DFT results

- trigonal In3PAsSb (P3m1, no. 156): HISS (remark: doubtful: the gap is so narrow that the bands may be inverted) mean electron mass 0.05 m_e